Simulation summary

## Ge6Si5C (Pm), P substituting for Si (site 2 of 5), 1 in 10
GFN1-xTB (tight binding) results
density of states within about 0.4 eV of the Fermi level: 0.170 states/eV per atom